First-principles data

crystal & case & functional & remark & result \\
\hline
clean RuAl(110) surface & ordered monolayer of the amine C4H11N (R-NH2 → RNH2*, R = butyl), packing density 5.32 molecules/nm², 2 per supercell & rev-vdW-DF2 & this kind of calculation missed its lab check; r2SCAN+rVV10's magnetism here may be an artefact; such changes were mostly too negative; its size may be too small, as electrons may leak into the layer & change in work function on coating -3.13 eV \\
bare NiAl(110) & ordered monolayer of the alcohol C18H38O (R-OH → RO* + ½ H2, R = octadecyl), 4.33 molecules per nm², 1 per cell & BEEF-vdW on rev-vdW-DF2 geometries & this kind of calculation missed its lab check; such changes were mostly too negative & change in work function on coating -1.86 eV \\
pristine Ir(111) & ordered monolayer of the thiol C12H23F3S (R-SH → RS* + ½ H2, R = 12,12,12-trifluorododecyl), packing density 3.14 molecules/nm², 1 per supercell & optB88-vdW on rev-vdW-DF2 geometries & this kind of calculation missed its lab check; such changes were mostly too negative; noisy by about 0.05 eV & change in work function on coating -0.64 eV \\
clean AlN(10-10) surface & ordered monolayer of the carboxylic acid C7H6O2 (R-COOH → RCOO* + H*, R = phenyl, H* on a surface anion), packing density 4.32 molecules/nm², 2 per supercell & optB88-vdW on rev-vdW-DF2 geometries & this kind of calculation missed its lab check; such changes were mostly too negative & change in work function on coating (the step in the vacuum level, with no band bending) -1.30 eV \\
clean rutile SnO2(110) slab & ordered monolayer of C6H6O (R-OH → RO* + H*, R = phenyl, H* on a surface anion), packing density 4.66 molecules/nm², 2 per supercell & BEEF-vdW on rev-vdW-DF2 geometries & this kind of calculation missed its lab check; sensitive to the slab's thickness; such changes were mostly too negative; may be far off, as the layer closes the slab's gap & change in work function on coating (the step in the vacuum level, with no band bending) -2.42 eV \\
pristine Au(111) & ordered monolayer of the carboxylic acid C8H8O2 (R-COOH → RCOO* + ½ H2, R = benzyl), packing density 3.92 molecules/nm², 2 per supercell & BEEF-vdW on rev-vdW-DF2 geometries & this kind of calculation missed its lab check; such changes were mostly too negative; without the herringbone reconstruction & change in work function on coating -0.40 eV \\
pristine Al(111) & ordered monolayer of the carboxylic acid C13H23F3O2 (R-COOH → RCOO* + ½ H2, R = 12,12,12-trifluorododecyl), packing density 3.63 molecules/nm², 1 per supercell & BEEF-vdW on rev-vdW-DF2 geometries & this kind of calculation missed its lab check; such changes were mostly too negative; a thicker slab binds a little more weakly & change in work function on coating -0.28 eV \\
pristine Ta(110) & ordered monolayer of the carboxylic acid C7H5F9O2 (R-COOH → RCOO* + ½ H2, R = 1H,1H,2H,2H-perfluorohexyl), packing density 3.26 molecules/nm², 1 per supercell & optB88-vdW on rev-vdW-DF2 geometries & this kind of calculation missed its lab check; such changes were mostly too negative; noisy by about 0.05 eV; a carboxylate has bent over, and binds through its carbon too & change in work function on coating 0.44 eV \\
clean rutile TiO2(110) slab & ordered monolayer of the phosphonic acid C18H39O3P (R-PO(OH)2 → RPO3H* + H*, R = octadecyl, H* on a surface anion), packing density 5.23 molecules/nm², 2 per supercell & r²SCAN+rVV10 on rev-vdW-DF2 geometries & this kind of calculation missed its lab check; sensitive to the slab's thickness; such changes were mostly too negative; not every molecule is bonded to the surface; protons moved, so the layer isn't quite the equation's product & change in work function on coating (the step in the vacuum level, with no band bending) -1.60 eV \\
4H-SiC(0001) with one OH on every top-layer Si atom & ordered monolayer of the silanetriol C6H3F5O3Si (O-H* + R-Si(OH)3 → O-Si(OH)2R* + H2O, R = pentafluorophenyl), packing density 3.49 molecules/nm², 2 per supercell & rev-vdW-DF2 & this kind of calculation missed its lab check; on the hexagonally stacked one of this polytype's two terraces; such changes were mostly too negative; the silanes aren't cross-linked; the uncoated slab has two close forms, which differ in work function & change in work function on coating (the step in the vacuum level, with no band bending) 1.27 eV \\
pristine Pt(111) & ordered monolayer of the alkyne C12H5F17 (R-C≡CH → RCC* + ½ H2, R = 1H,1H,2H,2H-perfluorodecyl), packing density 3.75 molecules/nm², 1 per supercell & rev-vdW-DF2 & this kind of calculation missed its lab check; such changes were mostly too negative & change in work function on coating -0.50 eV \\
β-Si3N4(0001) surface with 6.0 OH/nm² and 6.0 NH/nm² & ordered monolayer of the aminosilane C10H16F9NSi (O-H* + R-SiMe2(NMe2) → O-SiMe2R* + HNMe2, R = 1H,1H,2H,2H-perfluorohexyl), packing density 2 molecules/nm², 1 per supercell & r²SCAN+rVV10 on rev-vdW-DF2 geometries & this kind of calculation missed its lab check; such changes were mostly too negative & change in work function on coating (the step in the vacuum level, with no band bending) -0.38 eV \\
hydroxylated α-Al2O3(1-102) with terminal and bridging OH densities of 4.1 and 4.1 nm⁻² respectively & ordered monolayer of the silanetriol C6H8O3Si (O-H* + R-Si(OH)3 → O-Si(OH)2R* + H2O, R = phenyl), packing density 4.11 molecules/nm², 2 per supercell & rev-vdW-DF2 & this kind of calculation missed its lab check; such changes were mostly too negative; the silanes aren't cross-linked; protons moved, so the layer isn't quite the equation's product & change in work function on coating (the step in the vacuum level, with no band bending) -0.17 eV \\
clean RuO2(110) surface & ordered monolayer of C6H6O (R-OH → RO* + H*, R = phenyl, H* on a surface anion), packing density 2.55 molecules/nm², 1 per supercell & BEEF-vdW on rev-vdW-DF2 geometries & this kind of calculation missed its lab check; r2SCAN+rVV10's magnetism here may be an artefact; such changes were mostly too negative; without spin, though the layer may be magnetic & change in work function on coating -0.71 eV \\
bare Co(0001) & ordered monolayer of the phosphonic acid C10H6F17O3P (R-PO(OH)2 → RPO3H* + ½ H2, R = 1H,1H,2H,2H-perfluorodecyl), 2.72 molecules per nm², 1 per cell & r²SCAN+rVV10 on rev-vdW-DF2 geometries & this kind of calculation missed its lab check; such changes were mostly too negative & change in work function on coating -0.92 eV \\
bare Ru(0001) & ordered monolayer of the carboxylic acid C12H22O2 (R-COOH → RCOO* + ½ H2, R = undec-10-enyl), 3.97 molecules per nm², 1 per cell & optB88-vdW on rev-vdW-DF2 geometries & this kind of calculation missed its lab check; such changes were mostly too negative; noisy by about 0.05 eV & change in work function on coating -1.35 eV \\